With r2SCAN0, we obtain for Au substituting for Ni in BaNiO3 in P63mc (1 in 6) a net spin moment of the cell of 1 μB and a largest spin moment on one atom of 1.295 μB.